## N on C's site near the interface of nitrided SiO2 on the polar faces of 4H-SiC, 3.8 Å into the 4H-SiC from interface 1, the Si face, (0001), of 4H-SiC against nitrided SiO2
hybrid DFT (HSE06) results
remark: one site in one model; one charge is only metastable; this method missed its lab check
transition level above valence band of 4H-SiC (+1/0): 3.39 eV
transition level above valence band of 4H-SiC (+1/-1): 3.25 eV